2H-CuScO2 in P6_3/mmc; r2SCAN; optical dielectric constant 5.50; lattice contribution to the static dielectric constant 6.99; refractive index (RI) 2.35; birefringence magnitude 0.189; sub-bandgap reflectance 0.162; αe 7.28 Å³ per formula unit
Mg4MnTe4Se in I-4; r2SCAN+rVV10 and HSE06; optical dielectric constant 5.05; lattice contribution to the static dielectric constant 2.27; refractive index (RI) 2.25; birefringence magnitude 0.001; sub-bandgap reflectance 0.148; αe 43.0 Å³ per formula unit
KSb4F13 in I-4; HSE06; optical dielectric constant 2.51; refractive index (RI) 1.58; birefringence magnitude 0.006; sub-bandgap reflectance 0.051; αe 23.2 Å³ per formula unit
TbFe3(BO3)4 in R32; r2SCAN+U and HSE06; optical dielectric constant 3.85; lattice contribution to the static dielectric constant 11.6; refractive index (RI) 1.96; birefringence magnitude 0.080; sub-bandgap reflectance 0.105; αe 23.2 Å³ per formula unit
LiBaSb in P6_3/mmc; HSE06; optical dielectric constant 8.44; refractive index (RI) 2.90; birefringence magnitude 0.156; sub-bandgap reflectance 0.238; αe 16.1 Å³ per formula unit
CsTmSiS4 in P2_12_12_1; HSE06; optical dielectric constant 4.21; refractive index (RI) 2.05; birefringence magnitude 0.188; sub-bandgap reflectance 0.119; αe 22.4 Å³ per formula unit
BaMo4O8(PO4)2 in I-42m; HSE06; optical dielectric constant 3.52; refractive index (RI) 1.88; birefringence magnitude 0.088; sub-bandgap reflectance 0.093; αe 34.3 Å³ per formula unit
Li8CeO6 in R-3; HSE06; optical dielectric constant 3.23; refractive index (RI) 1.80; birefringence magnitude 0.035; sub-bandgap reflectance 0.081; αe 14.7 Å³ per formula unit
C4H4AgF4N2NbO in Cmce; r2SCAN and r2SCAN+rVV10; optical dielectric constant 2.92; lattice contribution to the static dielectric constant 4.24; refractive index (RI) 1.71; birefringence magnitude 0.119; sub-bandgap reflectance 0.068; αe 18.7 Å³ per formula unit
NaAlMo2O8 in C2/c; r2SCAN; optical dielectric constant 3.14; lattice contribution to the static dielectric constant 4.50; refractive index (RI) 1.77; birefringence magnitude 0.031; sub-bandgap reflectance 0.077; αe 16.7 Å³ per formula unit
Ag2MgSnS4 in I-4; r2SCAN; optical dielectric constant 5.87; lattice contribution to the static dielectric constant 2.53; refractive index (RI) 2.42; birefringence magnitude 0.033; sub-bandgap reflectance 0.173; αe 28.3 Å³ per formula unit
elpasolite Rb2NaBiF6; HSE06; optical dielectric constant 2.19; refractive index (RI) 1.48; birefringence magnitude 0.000; sub-bandgap reflectance 0.037; αe 12.3 Å³ per formula unit